Computed values

* Ta₂RuTe₄ (P-1): r2SCAN+rVV10 24 component of the elastic stiffness tensor in Voigt notation -2.0 GPa, 25 component of the elastic stiffness tensor in Voigt notation 2.5 GPa, 26 component of the elastic stiffness tensor in Voigt notation -2.8 GPa, 34 component of the elastic stiffness tensor in Voigt notation 1.2 GPa, 35 component of the elastic stiffness tensor in Voigt notation -11.5 GPa, 36 component of the elastic stiffness tensor in Voigt notation -1.4 GPa
* Li₂Fe₄O₃F₈ (P-1): r2SCAN+U shifted to the HSE06 gap n at 589 nm along the indicatrix axis 17° from the crystallographic c axis 1.69, index of refraction at 589 nm approximately perpendicular to the bc-plane 1.78, index of refraction at 3° to the b-axis for a wavelength of 589 nm 1.87
* Mg₅Au (Cmmm): r2SCAN average atomic basin volume of magnesium from Bader analysis 11.8 Å3, average atomic basin volume of gold from Bader analysis 58.4 Å3
* C28H24O4 (P-1): r2SCAN+rVV10 shifted to the HSE06 gap direct absorption edge (α = 1 μm⁻¹) 3.11 eV, calculated absorption onset relative to the band gap 0.04 eV, direct absorption edge (α = 10 μm⁻¹) 3.11 eV, α_direct at λ = 589 nm 0.00 per μm, limiting efficiency of a 0.5-micrometre-thick solar cell based on the direct absorption spectrum 2.8 %
* ZrRu₄Zn₂Ge (P4/mmm): r2SCAN average ruthenium spin moment with its induced spin polarisation included 0.29 μB
* Cs₂KCrH₆ (Fm-3m): r2SCAN elastic shear modulus 14.6 GPa, modulus of elasticity in tension 35.9 GPa, Poisson coefficient 0.23, mass per unit volume 3.39 g/cm³, B 22.3 GPa, A^U 0.05
* Ti₂Pd₃In (P-3m1): r2SCAN density of states at the Fermi energy 0.87 per eV per atom
* Co₃IrGa₄ (I4/mmm): r2SCAN electric field gradient (EFG) Vzz at gallium nuclei -1.56 ×10²¹ V/m², Ga quadrupolar asymmetry parameter ηQ 0.52, magnitude of the Ga quadrupole coupling constant 6.46 MHz, highest NQR transition frequency for Ga 3.37 MHz